We ran HSE06 hybrid DFT on NiPtCu₁₂ in P1̄ and found that its mean density of states in a window of roughly ±0.4 eV centred on E_F is 0.270 states/eV per atom and its excess enthalpy over a mechanical mixture of C2/m NiCu₆ and C2/m PtCu₆ is -6.023 meV per atom.

We ran DFT-LDA on the (100) surface of Hg2Zn3Se5 in Imm2 (4.1 Å film) and found that its conduction band minimum below the vacuum level is 4.15 eV.